First-principles data

Crystal  Symmetry  Case  Functional  Result
Cs₂AgNbS₄  Fddd  -  r²SCAN+rVV10  electrons' distance to the next band at their edge 0.11 eV; holes' least distance to the next band, among the states near their edge 0.00 eV; hole mass in the lightest direction 0.90 mₑ; hole mass in the heaviest direction 37.44 mₑ; distance from the holes' edge to the other spin's 0.00 eV; holes' distance to the next band at their edge 0.04 eV
Na₂Ba₃HgPo₂Te₂  P4/nmm  -  G0W0 with spin-orbit coupling  calculated band gap 1.53 eV
W₂B₃  Pnma  -  r2SCAN meta-GGA  density 13.72 g/cm³; energy above competing phases 16 meV/atom; cohesive energy 7.26 eV/atom; states at Fermi level 0.20 per eV per atom
MgGeSb2  I-42d  (110) surface  RPBE  adsorption energy of whole CO2 in RPBE -0.10 eV